DFT results

With B2GP-PLYP-D3(BJ)//ωB97X-D3(BJ), we obtain for dissociative electron capture by gaseous BHCl2 to give BHCl + Cl⁻ (remark: not checked against measurements) a thermochemical threshold energy at 0 K of 1.63 eV. Calculations on the aqueous equilibrium [TiO(OH)4]²⁻ + C2H4O3 ⇌ [TiO(C2H2O3)(OH)2]²⁻ + 2 H2O (ligand, in any protonation state: glycolate) with ωB97M-V/C-PCM//B3LYP-D4 with no outer waters (remark: not checked against measurements, and ωB97M-V/SMD's mean absolute error on binding constants is 8.1 log units) yield a log10 of the equilibrium constant at 25 °C of 18.0. With PBEsol, we obtain for the P21/c monoclinic phase of HfO2 with Si dopants occupying 6.25% of cation sites (-1% biaxial strain relative to the polar phase's (111) plane, lowest-energy orientation for this phase, one Hf30Si2O64 SQS cell) (remark: not checked against measurements; the monoclinic phase is strongly distorted) a shortest edge of the pseudocubic cell of 5.005 Å, a middle edge of the pseudocubic cell of 5.138 Å and a longest edge of the pseudocubic cell of 5.364 Å. With a collision-limit estimate on CCSD(T)//PBE0-D3(BJ), we obtain for the gas-phase reaction SnH3(NHMe) → SnH3 + NHMe (remark: not checked against measurements) a log10 of an upper bound on the high-pressure rate constant in s⁻¹ (200 °C) of -12.8, a log10 of an upper bound on the high-pressure rate constant in s⁻¹ (300 °C) of -7.4 and a log10 of an upper bound on the high-pressure rate constant in s⁻¹ (400 °C) of -3.7.